compound; space group; case; theory; remark; result
tungsten in place of an niobium atom in amorphous Ni60Nb40; -; arithmetic mean over sites; r²SCAN; "this method missed its lab check; a learned potential made the glass; only 2 sites gave a value; sites were chosen for an easy hop of the host's atom"; activation energy of the vacancy hop relative to Nb's own (barrier difference less binding) 0.61 eV
(11-20) 180° domain wall in wurtzite InN; -; {11-20} inversion domain boundary, biaxially strained by +2% in the plane normal to [0001]; r2SCAN+rVV10; one structure has almost no gap; "mean bond length of In (inside a domain) 2.176 Å; mean bond length of In (at the wall) 2.174 Å; mean bond length of In (at the moving wall's transition state) 2.191 Å"
gaseous Co(SiCl3)(CO)4; -; name: tetracarbonyl(trichlorosilyl)cobalt; B2GP-PLYP-D3(BJ)//ωB97X-D3(BJ); "not checked against measurements; the double hybrid and the other functionals disagree; spin-contaminated"; "adiabatic ionization energy 10.06 eV; vertical electron affinity -0.77 eV; adiabatic electron affinity 0.12 eV; anion vertical detachment energy 1.68 eV"
Ta; Im-3m; Si on Ta's site; RPBE; the same calculation in PBEsol missed its lab check; "relaxation volume -5.0 Å³; slope of the formation energy with tensile biaxial strain in the (110) plane 58 meV/%; slope of the formation energy with tensile strain under uniaxial stress along [100] 14 meV/%"
amorphous In-Ga mixed oxide with a molar In-to-Ga ratio of 1:1; -; "O atom (bonded to 2 In and 1 Ga; 2.68 Å from the defect) at an O vacancy holding two H (charge 0; as two H on metals; the missing O was bonded to 1 In and 2 Ga; nearest metals Ga at 1.8 Å, In at 2.1 Å, Ga at 2.9 Å, Ga at 3.0 Å and Ga at 3.3 Å)"; HSE06 on r2SCAN geometries; "such values missed their lab check; a learned potential made the glass; includes a lasting rearrangement of the glass"; quadrupole coupling C_Q of ¹⁷O 4.53 MHz
single Ru atom adsorbed on a pseudomorphic Co bilayer on Cu(111); -; -; transition-state theory on PBEsol; "not checked against measurements; the added element's arrangement is assumed"; "rate per path of hopping in the easiest direction (25 °C) 2.2e+10 s⁻¹; rate per path of hopping in the easiest direction (100 °C) 5.6e+10 s⁻¹"
model native oxide of Cu: Cu2O(100), bridging OH coverage 5.6 per nm²; -; "reaction C2H5O* → C2H4 + OH* at a full inhibitor layer of ethanol (bound by EtOH + OH* → C2H5O* + H2O; 5.6 per nm²), supercell area of 1.43 nm²"; rev-vdW-DF2//r2SCAN+rVV10; r2SCAN+rVV10 missed its lab check on layers' densities and losses; "activation barrier 2.44 eV; reaction energy (to the adsorbed products) 0.61 eV; reaction energy (to the separated products) 0.85 eV; desorption energy of the gaseous product 0.24 eV"
AlN(0001), with NH2 on three in four of the top Al atoms and NH3 on the rest; -; tetraisopropoxohafnium adsorbed, 1.00 nm² cell, gas at 10 Pa; transition-state theory on r2SCAN+rVV10; "not checked against measurements; crowded by its periodic images; the polar slab has an unscreened field"; log10 of the equilibrium fractional coverage by the intact molecule, ignoring reactions (250 °C) -4.2
ditungsten carbide; P-31m, trigonal; Ni diffusion via vacancies, substitutional on the W site, paired with V_W; PBEsol on r2SCAN geometries; not checked against measurements; solute-vacancy binding energy (positive if they attract) 0.26 eV
Co substituting for Si at the coincidence interface of B20 CoSi(001) with Ti-terminated TiN(111); -; substituting on the most compressed Si site, one antisite atom per 1.15 nm², matched at 6:15 surface cells, rotated by 0°, TiN strained by 1.5% and -2.4%; r²SCAN; "not checked against measurements; an idealized interface, with no sites tried inside the TiN; the host has moments that may be an artifact; the interface was relaxed in a higher electronic state"; segregation energy from a substitutional site in bulk CoSi (negative if bound) -0.06 eV
rhodium aluminide; Pm-3m, cubic; Mg on Rh's site at the antiphase boundary on (110), 1/2[1-11] translation, with the structure then moved off ideal parallel to the fault plane; r²SCAN; -; "Bader charge of Mg (on the site nearest the fault plane) 1.58 e; distance from Mg to its nearest atom (on the site nearest the fault plane) 2.662 Å; Bader charge of Mg (far from the fault) 1.58 e; distance from Mg to its nearest atom (far from the fault) 2.656 Å; relaxation volume (far from the fault) 5.6 Å³"
Si dangling bond (three Si back bonds) near the interface of Al-doped HfO2/SiO2/Si(001); -; at a depth of 0.7 Å in Si, measured from interface 1 between its upper (001) face and SiO2; HISS; "one site in one model; the same calculation in HSE06 failed its lab check"; effective correlation energy U (charge 0) 1.07 eV